First-principles data

With r2SCAN, we obtain for a Fe1 Ga1 Pt3(001) slab (space group C2/c) (thickness t = 4.4 Å) a surface energy of 1.48 J/m2.
With PET-OMat-S (machine-learned potential), we obtain for the (010) surface of CdZn2Te3 (space group Imm2) (6.6 Å film) a surface energy of 0.24 J/m2.
With r2SCAN, we obtain for a Fe2 Pd8 Sb1(100) slab (space group C2/m) (thickness t = 20.0 Å) a surface energy of 1.84 J/m2.
Calculations on an Au1 Ba1 Ga2 Mg1(100) slab (space group Imm2) (thickness t = 11.1 Å) with LDA (remark: doubtful: it includes the strain energy of another functional's geometry) yield a surface energy of 0.97 J/m2.